{"formula": "AlCo₂Si", "sg": "#225", "case": "pair: Al Si", "xc": "a learned potential", "lowest two-atom swap energy from a machine-learned potential (MLIP-relaxed cells, no DFT relaxation) [eV]": 0.04, "E(lowest other ordering) − E(crystal) from an ML potential (ML-relaxed cells without DFT relaxation, smallest cells only unless clearly negative in another) [meV atom⁻¹]": -3}